Calculated properties

Formula & Symmetry & Case & Functional & Remark & Result \\
\hline
YCrFeCoC & Pmmm & -4.5% biaxial strain in the (001) plane, other dimensions held & HISS & - & net magnetization 1.0 μ_B/atom \\
PtFePdNi & P2/m, #10 & - & SevenNet-0 (machine-learned potential) & - & lowest ω$_{opt}$(Γ) (< 0 if imaginary) 29.04 cm-1 \\
SrAu$_{2}$GaAl & I$\bar{4}$m2, #119 & - & MACE-MPA-0 (machine-learned potential) & - & bulk elastic modulus 61 GPa \\
MgLa$_{2}$CoCd & P4/mmm, #123 & - & hybrid DFT (HSE06) & doubtful: it includes the strain energy of another functional's geometry & formation enthalpy -0.1 eV/atom \\
BaAg$_{2}$GaSe$_{4}$ & I$\bar{4}$2m, #121 & - & DFT (r2SCAN) & - & ρ 5.880 g cm⁻³; ⟨d$_{NN}$⟩ 2.594 Å; unit cell dimension a 7.144 Å; lattice constant c 8.175 Å; mean distance d$_{avg}$ of the 4 nearest atoms from the Ga site 2.412 Å \\
NbRu$_{2}$Al & Pm$\bar{3}$m, #221 & - & PET-OMat-S (machine-learned potential) & - & formation enthalpy -0.6 eV/atom \\
PdCu$_{4}$In$_{3}$ & P3m1, #156 & - & DFT (r2SCAN) & - & ρ 8.660 g cm⁻³; ⟨d$_{NN}$⟩ 2.608 Å; unit cell dimension a 3.059 Å; lattice constant c 16.68 Å; mean distance d$_{avg}$ of the 12 nearest atoms from the Pd site 2.817 Å \\
AgPdSn & F$\bar{4}$3m, #216 & - & DFT-LDA & - & lowest ω$_{opt}$(Γ) (< 0 if imaginary) 136.8 cm-1 \\